DFT results

crystal & system & method & remark & quadrupole coupling C_Q of ¹⁷O [MHz] \\
\hline
a-InGaZnO$_{4}$ at a low density of 5.53 g/cm³ & O atom (bonded to 1 Ga and 2 Zn; 3.69 Å from the defect) at interstitial H (charge -1; as a hydroxyl; nearest metals Zn at 2.5 Å, Zn at 2.5 Å, Zn at 2.7 Å, Zn at 3.2 Å and Zn at 3.6 Å) & LAK on r2SCAN geometries & such values missed their lab check; a learned potential made the glass; it may ionize in a larger cell; metals trap two of the electrons, and in HSE06 such forms are almost never as stable as charge +1; includes a lasting rearrangement of the glass & 4.59 \\